Hf2Co2Cu (P4/mbm) | AM05 | ΔE_f -0.3 eV/atom
Cu2CeSi2 (I4/mmm) | DFT (r2SCAN) (remark: doubtful: the cells may be in different spin or electronic states, so their differences needn't come from the stated change) | ΔE_f -0.6 eV/atom
NaLaBaS3 (Cmcm) | DFT (r2SCAN) | calculated E_g 2.5 eV
MnCuRbTe2 (I-4m2), +1.2% axial strain in the [001] direction | DFT (LDA) | net magnetic moment μ 1.0 Bohr magnetons per atom
Cd2Ge3O8 (C2/m) | DFT (r2SCAN) | electron band mass 0.26 m₀
CTe2 (Pa-3) | r2SCAN+rVV10 | compression modulus 8 GPa
YPd2Al3 (P6/mmm) | DFT-PBEsol | C33 257.7 GPa | C44 71.79 GPa | VRH Poisson's ratio 0.262 | polycrystalline longitudinal elastic wave velocity v_l 5.939 km/s | speed of sound (shear waves, polycrystal) 3.374 km/s | θ_D^el 432.7 K
SiSn (P3m1) | DFT (r2SCAN) | mean atomic volume 27 Å³/atom
Ga5AlIn2P6Sb2 (Pm) | PBEsol0 | calculated lowest direct bandgap 0.984 eV
Cu10Ni5Co (Cmmm) | MACE-MPA-0 (machine-learned potential) | mean atomic volume 12 Å³/atom
Ga2Al5As4Bi3 (R3m) | DFT-PBEsol | frequency of the lowest Γ-point optical mode (negative values denote imaginary frequencies) 22.97 1/cm
FeSi (Pm-3m) | MS2 | mean atomic volume 10 Å³/atom
C18H4Cl4As4S4 (P-1), +1.5% axial strain in the [001] direction | HSE12s+SOC | calculated lowest direct bandgap 1.513 eV
ZnPd2PtSc4 (R-3m) | hybrid DFT (HSE06) | ΔE_f -1.0 eV/atom
RuPd4PtSi3 (Amm2) | MACE-MPA-0 (machine-learned potential) | mean atomic volume 14 Å³/atom
Ti5Hf3C4S2O2 (Pm) | DFT-PBEsol | avg. 1NN shell distance (Ti site) 2.194 Å